{"compound": "Gd2ONF", "space_group": "#10", "method": "r²SCAN", "largest atomic magnetic moment [μ_B]": 6.85, "magnetisation μ0M [T]": 0.00, "energy of the lowest non-ferromagnetic order relative to the ferromagnetic state [meV per magnetic atom]": -5}
{"compound": "Cu2Mn3F10", "space_group": "P-1", "method": "r2SCAN+U", "largest atomic magnetic moment [μ_B]": 4.20, "magnetisation μ0M [T]": 0.80, "energy of the lowest non-ferromagnetic order relative to the ferromagnetic state [meV per magnetic atom]": -49}
{"compound": "Ti3CrNaO8", "space_group": "#8", "method": "r2SCAN+U", "remark": "the magnetic order is undecided", "largest atomic magnetic moment [μ_B]": 2.36, "magnetisation μ0M [T]": 0.24, "energy of the lowest non-ferromagnetic order relative to the ferromagnetic state [meV per magnetic atom]": 0.0}
{"compound": "Sc4GdN5", "space_group": "#12", "method": "r²SCAN", "largest atomic magnetic moment [μ_B]": 6.86, "magnetisation μ0M [T]": 0.67, "energy of the lowest non-ferromagnetic order relative to the ferromagnetic state [meV per magnetic atom]": 0.0}
{"compound": "KMoF4", "space_group": "P21/c", "method": "r2SCAN+U", "remark": "the magnetic order is undecided", "largest atomic magnetic moment [μ_B]": 1.70, "magnetisation μ0M [T]": 0.37, "energy of the lowest non-ferromagnetic order relative to the ferromagnetic state [meV per magnetic atom]": 0.0}
{"compound": "Na2NiMnF6", "space_group": "P21/c", "method": "PBE", "largest atomic magnetic moment [μ_B]": 4.05, "magnetisation μ0M [T]": 0.28}
{"compound": "Fe2Sc3Ga3S12", "space_group": "P63", "method": "r²SCAN", "largest atomic magnetic moment [μ_B]": 3.29, "magnetisation μ0M [T]": 0.00}
{"compound": "trilayer Ruddlesden–Popper Ni3Pr4O10", "space_group": "#139", "method": "r2SCAN+U", "remark": "4f moments left out; the magnetic order is undecided", "largest atomic magnetic moment [μ_B]": 1.39, "magnetisation μ0M [T]": 0.23, "abs((N_↑ − N_↓)/(N_↑ + N_↓)) at EF [%]": 100, "energy of the lowest non-ferromagnetic order relative to the ferromagnetic state [meV per magnetic atom]": 0.0}